First-principles data

An H atom (neighbours Ga at 1.54 Å (which has 3 O); nearest O at 2.76 and 2.80 Å) at an O vacancy holding one H (charge 0; as H on metal; the missing O was bonded to 3 In and 1 Ga; nearest metals Ga at 1.9 Å, In at 2.6 Å, In at 2.6 Å, In at 3.2 Å and Ga at 3.2 Å) in amorphous InGaZnO4 of low density (5.53 g/cm³) was studied in LAK on r2SCAN geometries (remark: not checked against measurements; a learned potential made the glass; this form is never the stable one in HSE06), where its one-third of the trace of the ¹H hyperfine tensor equals 24.1 MHz, its principal value of A(¹H) with the smallest magnitude equals 22.3 MHz, its intermediate-magnitude principal value of the ¹H hyperfine tensor equals 22.7 MHz and its ¹H HFCC (largest-magnitude principal component) equals 27.3 MHz.